compound, system, method, remark, bond dissociation energy D_0 [eV]
gas-phase dissociation PCl2(NHMe) → PCl2 + NHMe, -, ωB97M-V//ωB97X-D3(BJ), not checked against measurements, 3.36
gas-phase dissociation EtNH2 → NHEt + H, parent molecule: ethylamine, CCSD(T)//ωB97X-D3(BJ), not checked against measurements, 4.21
gas-phase dissociation nPrNH2 → C2H5 + CH2NH2, parent molecule: propylamine, B2GP-PLYP-D3(BJ)//ωB97X-D3(BJ), not checked against measurements, 3.31
ReO3H → ReO2H + O (gas phase), -, r2SCAN-D4//ωB97X-D3(BJ), not checked against measurements; a ground state's spin is unsure, 6.98
HNO → NO + H (gas phase), -, PBE0-D3(BJ)//ωB97X-D3(BJ), not checked against measurements, 1.87
gas-phase dissociation GaH2(OEt) → GaH2 + OEt, -, r2SCAN-D4//ωB97X-D3(BJ), not checked against measurements; a structure keeps a stray imaginary mode, 3.78
the gas-phase dissociation ZrCpCl2 → ZrCl2 + Cp, -, CCSD(T)//ωB97X-D3(BJ), not checked against measurements, 4.91
NiOF → NiF + O (gas phase), -, B2GP-PLYP-D3(BJ)//ωB97X-D3(BJ), not checked against measurements, 3.93
GeCl2(CO) → GeCl(CO) + Cl (gas phase), -, r2SCAN-D4//ωB97X-D3(BJ), not checked against measurements, 3.51
the gas-phase dissociation CoHF2 → CoHF + F, -, ωB97M-V//ωB97X-D3(BJ), not checked against measurements, 3.56
the gas-phase dissociation Ga(O)Me → GaMe + O, -, r2SCAN-D4//ωB97X-D3(BJ), not checked against measurements, 4.59
the gas-phase dissociation SbCl2Br → SbClBr + Cl, -, PBE0-D3(BJ)//ωB97X-D3(BJ), not checked against measurements, 3.32
the gas-phase dissociation Ta(NEt)H3 → Ta(NEt)H2 + H, -, PBE0-D3(BJ)//ωB97X-D3(BJ), not checked against measurements, 3.29
the gas-phase dissociation iPrOH → (CH3)2COH + H, parent molecule: isopropanol, PBE0-D3(BJ)//ωB97X-D3(BJ), not checked against measurements, 3.75
gas-phase dissociation ZnEt(OSiMe3) → Zn(OSiMe3) + C2H5, -, r2SCAN-D4//ωB97X-D3(BJ), not checked against measurements, 2.79
AuF2 → AuF + F (gas phase), -, PBE0-D3(BJ)//ωB97X-D3(BJ), "not checked against measurements; includes a large, rough spin-orbit shift", 3.10
gas-phase dissociation Ga(OEt) → Ga + OEt, -, r2SCAN-D4//ωB97X-D3(BJ), not checked against measurements; a structure keeps a stray imaginary mode, 3.92
the gas-phase dissociation Ge(NH2) → Ge + NH2, -, PBE0-D3(BJ)//ωB97X-D3(BJ), not checked against measurements; an atom's spin-orbit lowering may be too small, 3.60
TeBr + NH2 dissociation channel of the isolated TeBr(NH2) molecule, -, ωB97M-V//ωB97X-D3(BJ), not checked against measurements, 2.27
ZrHF → ZrH + F (gas phase), -, ωB97M-V//ωB97X-D3(BJ), not checked against measurements; a ground state's spin is unsure, 6.80
RhBr(CO)3 → Rh(CO)3 + Br (gas phase), -, CCSD(T)//ωB97X-D3(BJ), not checked against measurements, 3.26
PtOCl2 → PtOCl + Cl (gas phase), -, CCSD(T)//ωB97X-D3(BJ), not checked against measurements; a ground state's spin is unsure, 1.97
gas-phase dissociation TiCpH2 → TiCpH + H, -, ωB97M-V//ωB97X-D3(BJ), not checked against measurements, 2.42
the gas-phase dissociation GaBrI → GaI + Br, -, CCSD(T)//ωB97X-D3(BJ), not checked against measurements, 1.59